Computed values

When WVSSe3 (No. 156) is calculated with rev-vdW-DF2, the energy of formation is -0.60 eV/atom.
We ran HSE06 on EuMg5 (No. 12) and found that its energy of formation is 0.01 eV/atom.